DFT results

SiClCH2CHCH2(ads) → SiCH2CHCH2(ads) + Cl(ads) on Si-terminated PtSi(011) (axes b < a < c) by harmonic transition-state theory on RPBE//rev-vdW-DF2 (remark: the barrier may be far too high, as the path may not begin at the reactant's lowest pose) -> log10 of the forward rate constant in s⁻¹ at 200 °C 5.9, log10 of the forward rate constant in s⁻¹ at 300 °C 7.1, log10 of the forward rate constant in s⁻¹ at 400 °C 7.9, log10 of the reverse rate constant in s⁻¹ at 300 °C, per site at unit coverages 4.0
CNH(a) → CN(a) + H(a) on the Ni(111) facet by harmonic transition-state theory on r2SCAN+rVV10//rev-vdW-DF2 (remark: the same calculation in rev-vdW-DF2 missed its lab check on barriers) -> log10 of the forward rate constant in s⁻¹ at 200 °C 4.7, log10 of the forward rate constant in s⁻¹ at 300 °C 6.1, log10 of the forward rate constant in s⁻¹ at 400 °C 7.1, log10 of the reverse rate constant in s⁻¹ at 300 °C, per site at unit coverages 3.5
the reaction SiHCl* → SiH* + Cl* on Ru(0001) by harmonic transition-state theory on rev-vdW-DF2 (remark: this method missed its lab check on barriers; the barrier may be far too high, as the path may not begin at the reactant's lowest pose) -> log10 of the forward rate constant in s⁻¹ at 200 °C 8.6, log10 of the forward rate constant in s⁻¹ at 300 °C 9.3, log10 of the forward rate constant in s⁻¹ at 400 °C 9.8, log10 of the reverse rate constant in s⁻¹ at 300 °C, per site at unit coverages 5.8
formation of cyclo[CH(SiI2)CHCHCHCH]* and I* from cyclo[CH(SiI3)CHCHCHCH]* on the Si termination of IrSi(011) (lattice constants b < a < c) by harmonic transition-state theory on RPBE//rev-vdW-DF2 -> log10 of the forward rate constant in s⁻¹ at 200 °C 2.5, log10 of the forward rate constant in s⁻¹ at 300 °C 4.4, log10 of the forward rate constant in s⁻¹ at 400 °C 5.7, log10 of the reverse rate constant in s⁻¹ at 300 °C, per site at unit coverages -6.9, log₁₀ of the surface reaction probability per collision from the gas phase at 300 °C -12.1
reaction Ni(iPr-amd)* + H* → Ni* + HiPr-amd* on Al/Ni-terminated NiAl(110), HiPr-amd: N,N'-diisopropylacetamidine, iPr-amd: N,N'-diisopropylacetamidinate by harmonic transition-state theory on RPBE//rev-vdW-DF2 (remark: the saddle is only one stage's, and another may be higher; a much lower path may exist; DFT didn't follow the whole path) -> log10 k_fwd (s⁻¹ per site, unit coverages) at 200 °C -2.5, log10 k_fwd (s⁻¹ per site, unit coverages) at 300 °C 0.2, log10 k_fwd (s⁻¹ per site, unit coverages) at 400 °C 2.2, log10 of the reverse rate constant in s⁻¹ at 300 °C, per site at unit coverages 3.1
CH3C(CH)CH(ads) → CH3CCH(ads) + CH(ads) on mixed-terminated (Al/Ir) IrAl(110) by harmonic transition-state theory on r2SCAN+rVV10//rev-vdW-DF2 (remark: the same calculation in rev-vdW-DF2 missed its lab check on barriers) -> log10 of the forward rate constant in s⁻¹ at 200 °C -0.2, log10 of the forward rate constant in s⁻¹ at 300 °C 2.0, log10 of the forward rate constant in s⁻¹ at 400 °C 3.5, log10 of the reverse rate constant in s⁻¹ at 300 °C, per site at unit coverages 0.7
decomposition of surface-bound CHNH to surface-bound CH and NH on silicon-terminated Mo5Si3(110) by harmonic transition-state theory on RPBE//rev-vdW-DF2 -> log10 of the forward rate constant in s⁻¹ at 200 °C 2.8, log10 of the forward rate constant in s⁻¹ at 300 °C 4.7, log10 of the forward rate constant in s⁻¹ at 400 °C 6.0, log10 of the reverse rate constant in s⁻¹ at 300 °C, per site at unit coverages -3.1
elementary step AlH(CH3)2Cl* + TaCl4* → Al(CH3)2Cl* + TaHCl4* on Al-terminated Al3Ta(110) by harmonic transition-state theory on RPBE//rev-vdW-DF2 (remark: the program warned about an electronic state; the barrier may be too low, as DFT didn't follow the whole path; a much lower path may exist) -> log10 k_fwd (s⁻¹ per site, unit coverages) at 200 °C -8.1, log10 k_fwd (s⁻¹ per site, unit coverages) at 300 °C -4.6, log10 k_fwd (s⁻¹ per site, unit coverages) at 400 °C -2.2
CH3N(CH2)NH2(a) → CH2N(CH2)NH2(a) + H(a) on the Ir(111) facet by harmonic transition-state theory on RPBE//rev-vdW-DF2 -> log10 of the forward rate constant in s⁻¹ at 200 °C 6.1, log10 of the forward rate constant in s⁻¹ at 300 °C 7.4, log10 of the forward rate constant in s⁻¹ at 400 °C 8.3, log10 of the reverse rate constant in s⁻¹ at 300 °C, per site at unit coverages 5.0
reaction hfac* + O* → CF3C(O)CC(CF3)O* + OH* on Rh(211), hfac: hexafluoroacetylacetonate by harmonic transition-state theory on optB88-vdW//rev-vdW-DF2 (remark: the same calculation in rev-vdW-DF2 missed its lab check on barriers; the barrier may be too low, as DFT didn't follow the whole path) -> log10 k_fwd (s⁻¹ per site, unit coverages) at 200 °C 0.4, log10 k_fwd (s⁻¹ per site, unit coverages) at 300 °C 2.7, log10 k_fwd (s⁻¹ per site, unit coverages) at 400 °C 4.3, log10 of the reverse rate constant in s⁻¹ at 300 °C, per site at unit coverages 4.8
splitting of chemisorbed CH2CC into adsorbed CHCC and a hydrogen adatom on Si-terminated MoSi2(112) with the tetragonal structure by harmonic transition-state theory on rev-vdW-DF2 (remark: this method missed its lab check on barriers) -> log10 of the forward rate constant in s⁻¹ at 200 °C 4.8, log10 of the forward rate constant in s⁻¹ at 300 °C 6.2, log10 of the forward rate constant in s⁻¹ at 400 °C 7.3, log10 of the reverse rate constant in s⁻¹ at 300 °C, per site at unit coverages 1.9
reaction MoO(PhMe)* → MoO* + PhMe* on Mo(110) by harmonic transition-state theory on rev-vdW-DF2 (remark: this method missed its lab check on barriers; the saddle has no imaginary mode on a rigid slab) -> log10 of the forward rate constant in s⁻¹ at 200 °C 3.3, log10 of the forward rate constant in s⁻¹ at 300 °C 5.0, log10 of the forward rate constant in s⁻¹ at 400 °C 6.2, log10 of the reverse rate constant in s⁻¹ at 300 °C, per site at unit coverages 7.4
bond-breaking step that turns adsorbed AlClF into adsorbed AlF plus chlorine adatom on Al/Rh-terminated RhAl(110) by harmonic transition-state theory on r2SCAN+rVV10//rev-vdW-DF2 (remark: the same calculation in rev-vdW-DF2 missed its lab check on barriers) -> log10 of the forward rate constant in s⁻¹ at 200 °C 10.4, log10 of the forward rate constant in s⁻¹ at 300 °C 10.8, log10 of the forward rate constant in s⁻¹ at 400 °C 11.2, log10 of the reverse rate constant in s⁻¹ at 300 °C, per site at unit coverages 10.4
elementary step TaCl5* + SiH3* → TaCl4* + SiH3Cl* on Si-terminated TaSi2(10-12) by harmonic transition-state theory on optB88-vdW//rev-vdW-DF2 (remark: the same calculation in rev-vdW-DF2 missed its lab check on barriers; the barrier may be far too high, as the path may not begin at the reactant's lowest pose; further bonds break past the saddle) -> log10 k_fwd (s⁻¹ per site, unit coverages) at 200 °C 3.0, log10 k_fwd (s⁻¹ per site, unit coverages) at 300 °C 4.8, log10 k_fwd (s⁻¹ per site, unit coverages) at 400 °C 6.0, log10 of the reverse rate constant in s⁻¹ at 300 °C, per site at unit coverages 5.9
Al(CH3CH(CH2)CH3)3* + Ti(CH3)Cl3* → Al(CH3CH(CH2)CH3)3Cl* + Ti(CH3)Cl2* on the Al-terminated γ-TiAl(110) surface by harmonic transition-state theory on r2SCAN+rVV10//rev-vdW-DF2 (remark: the same calculation in rev-vdW-DF2 missed its lab check on barriers; the saddle is only one stage's, and another may be higher; DFT didn't follow the whole path; the slab's lower magnetic state isn't used) -> log10 k_fwd (s⁻¹ per site, unit coverages) at 200 °C 7.0, log10 k_fwd (s⁻¹ per site, unit coverages) at 300 °C 8.3, log10 k_fwd (s⁻¹ per site, unit coverages) at 400 °C 9.3
surface reaction Ti(NH)F(ads) → Ti(HF)N(ads) on TiN(100) with N/Ti termination by harmonic transition-state theory on r2SCAN+rVV10//rev-vdW-DF2 (remark: the same calculation in rev-vdW-DF2 missed its lab check on barriers; probably too high; no saddle, and the path may rise further; a reactant or product has no intact minimum) -> log10 of the forward rate constant in s⁻¹ at 200 °C -17.6, log10 of the forward rate constant in s⁻¹ at 300 °C -12.0, log10 of the forward rate constant in s⁻¹ at 400 °C -8.1